{"formula": "CrMn3O8", "sg": "C2/m", "xc": "DFT-PBE", "density of states within about 0.4 eV of the Fermi energy [states/eV per atom]": 0.291, "DOS spin polarization near EF [%]": -44.31, "largest on-site spin moment [μ_B]": 2.528}
{"formula": "BiC2Ta", "sg": "P63mc", "xc": "HSE03", "calculated VBM–CBM gap [eV]": 1.19}
{"formula": "CdZn2Se3", "sg": "P3m1", "xc": "HSE06@PBE", "calculated minimum direct energy gap [eV]": 1.737}
{"formula": "Be5Cd3Hg3S12Zn", "sg": "P31m", "case": "-3% biaxial strain parallel to (0001)", "xc": "DFT-r2SCAN", "V/N [Å3/atom]": 19.3}
{"formula": "HgTe2Zn", "sg": "R3m", "xc": "DFT (LDA)", "lowest zone-center optical phonon frequency (negative if imaginary) [cm⁻¹]": 28.21}
{"formula": "In4O9V2", "sg": "Pbam", "xc": "PBE+U", "net spin moment [μB per atom]": 0.00}
{"formula": "Bi2CuSn", "sg": "Pm", "case": "in the In2CuSn lattice", "xc": "DFT-PBEsol", "density of states within about 0.2 eV of the Fermi energy [states/eV per atom]": 0.513}
{"formula": "O4SiZr", "sg": "Pmmn", "experimental value": "O4SiZr (amorphous): band gap = 6.0 eV", "xc": "DFT-PBEsol", "calculated VBM–CBM gap [eV]": 2.51}